DFT results

We ran r2SCAN meta-GGA on interstitial B in trigonal Al₃Ni₂ [No. 164] (ground-state site, kick-out geometry with B on the Ni site, B neighbors: 8 Al and 3 Ni, matrix Ni shifted off-lattice) and found that its lowest of the three local vibrational mode energies of B (host atoms fixed) is 34 meV, its ħω_2 of B in the frozen host (ω_1 ≤ ω_2 ≤ ω_3) is 35 meV and its highest B vibrational frequency ħω in the rigid-lattice approximation is 39 meV.